Simulation summary

Compound	System	Functional	Remark	Bond dissociation energy D_0 [eV]
gas-phase dissociation Rh(acac)(C2H4) → Rh(C2H4) + acac	acac: acetylacetonato	r2SCAN-D4//ωB97X-D3(BJ)	not checked against measurements	3.63
gas-phase dissociation GaH(OEt) → Ga(OEt) + H	-	ωB97M-V//ωB97X-D3(BJ)	not checked against measurements	1.00
the gas-phase dissociation RuOCl3 → RuCl3 + O	-	ωB97M-V//ωB97X-D3(BJ)	not checked against measurements; unsure, as CCSD(T) disagrees	3.90
gas-phase dissociation Zr(NEt2) → Zr + NEt2	-	CCSD(T)//ωB97X-D3(BJ)	not checked against measurements; a ground state's spin is unsure; an atom's spin-orbit lowering may be too small	3.60
separation of gas-phase Ba(OH) into neutral Ba and OH fragments	-	CCSD(T)//ωB97X-D3(BJ)	not checked against measurements	4.44
gas-phase dissociation Ta(NtBu)(NEt2)2 → Ta(NtBu)(NEt2) + NEt2	-	B2GP-PLYP-D3(BJ)//ωB97X-D3(BJ)	not checked against measurements	3.99
unimolecular decomposition of SnF₂(NH₂)(g) to SnF(NH₂)(g) and F(g)	-	B2GP-PLYP-D3(BJ)//ωB97X-D3(BJ)	not checked against measurements	2.83
unimolecular decomposition of PtOF₂(g) to PtF₂(g) and O(g)	-	B2GP-PLYP-D3(BJ)//ωB97X-D3(BJ)	not checked against measurements	2.45
unimolecular decomposition of MoF₆(g) to MoF₅(g) and F(g)	-	ωB97M-V//ωB97X-D3(BJ)	not checked against measurements	3.54
unimolecular decomposition of SeCl(NCO)(g) to Se(NCO)(g) and Cl(g)	-	PBE0-D3(BJ)//ωB97X-D3(BJ)	not checked against measurements	2.52
the gas-phase dissociation MoCpCl(CO)2 → MoCl(CO)2 + Cp	-	B2GP-PLYP-D3(BJ)//ωB97X-D3(BJ)	not checked against measurements; a ground state's spin is unsure	4.44
unimolecular decomposition of CrOCl₃(g) to CrCl₃(g) and O(g)	-	PBE0-D3(BJ)//ωB97X-D3(BJ)	not checked against measurements	3.65
gas-phase dissociation SiMe2Br → SiMeBr + CH3	-	B2GP-PLYP-D3(BJ)//ωB97X-D3(BJ)	not checked against measurements	2.40
the gas-phase dissociation InCl(NMe3) → InCl + NMe3	-	PBE0-D3(BJ)//ωB97X-D3(BJ)	not checked against measurements	0.59
unimolecular decomposition of CH₃Br(g) to CH₃(g) and Br(g)	-	ωB97M-V//ωB97X-D3(BJ)	not checked against measurements	2.90
unimolecular decomposition of YBr₂(NH₂)(g) to YBr(NH₂)(g) and Br(g)	-	ωB97M-V//ωB97X-D3(BJ)	not checked against measurements	4.75